* Li3FeIn2O6 (C2/m): r2SCAN+U effective mass of electrons 5.60 m0
* C18H20N2 (P21/c): r2SCAN+rVV10 effective mass of electrons 3.30 m0
* Ca4CrN4 (Pnma): DFT-r2SCAN effective mass of electrons 6.40 m0
* LaSF (P63/mmc): DFT-r2SCAN effective mass of electrons 1.40 m0